compound	case	method	remark	result
substrate-free (001) film of beta-Ga$_2$O$_3$ (C2/m) made up of 6 cationic layers	indexed on a 12.2 × 3.0 × 5.8 Å cell, 2×1 cell, with 1 × (O replaced by 2 F) on each face per 37 Å² cell	r2SCAN+rVV10	not checked against measurements	average bond length of 4-fold coordinated surface O 2.03 angstrom; average Bader charge of surface O_4c -1.30 e
zinc-blende Ge$_{0.5}$Si$_{0.5}$	$\mathrm{Zn_{Si}}$ center, ordered structure, -2 charge state, electron-phonon scattering neglected	HSE06 (partly with r2SCAN force constants) + T-matrix and Boltzmann transport	the same calculation in r2SCAN missed its lab check on dopants that give free carriers; the real, disordered material conducts heat much less well	k$_L$ (300 K, defect conc. 1e17 cm⁻³) 132 W/(m K); lattice thermal conductivity at 300 K for a defect concentration of 1 × 10¹⁸ cm⁻³ 128 W/(m K); k$_L$ (300 K, defect conc. 1e19 cm⁻³) 106 W/(m K); κ$_{ph}$ (T = 300 K, N$_{def}$ = 1 × 10²⁰ cm⁻³) 59.7 W/(m K); lattice thermal conductivity (LTC) with 1 × 10^21 defects/cm^3 at T = 300 K 24.3 W/(m K)
Ge–Ge bond cleavage in GeH$_2$(GeH$_3$)-GeH$_3$ (Ge cluster model) by H2O, assisted by HF, in aqueous solution	3 additional explicit water molecules, 1 M etchant, direct pathway without adduct formation	r2SCAN-D4/SMD//B3LYP-D4	this method missed its lab check; ωB97M-V's barriers for Ge and SiGe are far above those from measured etch rates	Gibbs free energy barrier at 25 °C (largest rise from the reactants or any preceding minimum) 164.6 kJ/mol; common logarithm of the transition-state theory (TST) rate per bond per second in 1 molar etchant at 25 °C -16.1
interstitial O in amorphous Ga-Zn-O with an Ga/Zn atomic ratio of 5/1	site forming a peroxide in charge state 0, one O bonded to Ga (1.88 Å) and Zn (2.33 Å), the other to Ga (1.96 Å) and Zn (2.05 Å)	r2SCAN	a learned potential made the glass; not checked against measurements, and a related check on crystals missed; the RPA puts such levels lower in energy; one site in one model	E$_{CBM}$ - E(0/-2) 1.06 eV